crystal	space group	case	method	remark	highest Γ-point phonon frequency [cm-1]
NbZrCN	#160	with the lattice vectors of VZrCN	r2SCAN meta-GGA	without LO-TO splitting	705
NaAu₂PSe₄	#23	at 1.5 gigapascals	SOGGA	without LO-TO splitting	421
ε-TiO	-	(0001) plane strained biaxially by +4.5%, remaining dimensions unchanged	HSE12	without LO-TO splitting	516
NiFe2ZnN	P4/mmm	-	r2SCAN meta-GGA	without LO-TO splitting	683